{"compound": "LaPbO₂Br", "space_group": "I4mm", "system": "+2% biaxial strain parallel to (001), zero out-of-plane strain", "method": "GGA-PBEsol", "static εr": 23}
{"compound": "ZnInAlSe₂S₂", "space_group": "C2", "method": "DFT-LDA", "remark": "doubtful: it includes the strain energy of another functional's geometry", "formation energy referenced to the I4̄ phases of ZnInAlS₄ and ZnInAlSe₄ [meV atom⁻¹]": 3.574}